First-principles data

amorphous InGaZnO4, O atom (bonded to 3 In; 2.92 Å from the defect) at interstitial H (charge +1; as a hydroxyl; nearest metals Ga at 2.5 Å, In at 2.7 Å, In at 2.8 Å, Ga at 3.1 Å and In at 3.1 Å) | HSE06 on r²SCAN geometries (remark: such values missed their lab check; a learned potential made the glass) | ¹⁷O quadrupole coupling C_Q (eQV_zz/h): 5.66 MHz
a-In–Ga–Zn–O with cation ratio In:Ga:Zn = 1:4:1, O atom (bonded to 3 Ga; 3.30 Å from the defect) at an O vacancy (charge 0; the missing O was bonded to 1 In and 2 Ga; nearest metals Ga at 1.3 Å, Ga at 1.7 Å, In at 2.5 Å, Ga at 3.1 Å and Ga at 3.4 Å) | r²SCAN (remark: such values missed their lab check; a learned potential made the glass) | ¹⁷O quadrupole coupling C_Q (eQV_zz/h): 4.17 MHz | EFG asymmetry parameter η: 0.46
a-In–Ga–Zn–O with cation ratio In:Ga:Zn = 3:1:2, O atom (bonded to 4 In at 2.08 to 2.23 Å), defect-free, quenched sample 2 | HSE06 on r²SCAN geometries (remark: such values missed their lab check; a learned potential made the glass) | ¹⁷O quadrupole coupling C_Q (eQV_zz/h): 1.15 MHz
amorphous In-Ga-Zn oxide (In:Ga:Zn = 5:1:6), O atom (neighbours Zn at 1.95 Å (which has 4 O), Zn at 1.98 Å (4 O), Zn at 1.99 Å (3 O), Zn at 2.00 Å (4 O); 2.34 Å from the defect) at an O vacancy (charge 0; the missing O was bonded to 1 In and 3 Zn; nearest metals In at 1.5 Å, Zn at 1.8 Å, Zn at 1.9 Å, Zn at 2.6 Å and Zn at 3.0 Å) | HSE06 on r²SCAN geometries (remark: such values missed their lab check; a learned potential made the glass) | ¹⁷O quadrupole coupling C_Q (eQV_zz/h): -3.54 MHz | EFG asymmetry parameter η: 0.59
amorphous In-Ga-Zn oxide (In:Ga:Zn = 3:1:1), O atom (bonded to 2 In, 1 Ga and 1 Zn; 2.24 Å from the defect) at an O vacancy (charge +2; the missing O was bonded to 2 In and 2 Zn; nearest metals Zn at 2.2 Å, In at 2.4 Å, In at 2.5 Å, Zn at 2.7 Å and Ga at 3.4 Å) | r²SCAN (remark: such values missed their lab check; a learned potential made the glass) | ¹⁷O quadrupole coupling C_Q (eQV_zz/h): -3.33 MHz | EFG asymmetry parameter η: 0.88
a-In–Ga–Zn–O with cation ratio In:Ga:Zn = 2:2:1, O atom (bonded to 1 In and 2 Ga; 3.37 Å from the defect) at interstitial H (charge +1; as a hydroxyl; nearest metals In at 2.6 Å, In at 2.8 Å, In at 2.9 Å, In at 3.0 Å and Ga at 3.1 Å) | r²SCAN (remark: such values missed their lab check; a learned potential made the glass) | ¹⁷O quadrupole coupling C_Q (eQV_zz/h): 5.04 MHz | EFG asymmetry parameter η: 0.43
non-crystalline In2O3, O atom (bonded to 4 In at 2.12 to 2.57 Å), defect-free, quenched sample 4 | r²SCAN (remark: such values missed their lab check; a learned potential made the glass) | ¹⁷O quadrupole coupling C_Q (eQV_zz/h): 2.22 MHz | EFG asymmetry parameter η: 0.30
amorphous In-Ga-Zn oxide (In:Ga:Zn = 1:1:4), O atom (bonded to 1 In and 3 Zn; 3.45 Å from the defect) at interstitial H (charge -1; as a hydroxyl; nearest metals Zn at 2.5 Å, Zn at 2.5 Å, Zn at 2.5 Å, Zn at 2.6 Å and Zn at 3.1 Å) | LAK on r²SCAN geometries (remark: such values missed their lab check; a learned potential made the glass; metals trap two of the electrons, and in HSE06 such forms are almost never as stable as charge +1) | ¹⁷O quadrupole coupling C_Q (eQV_zz/h): 2.45 MHz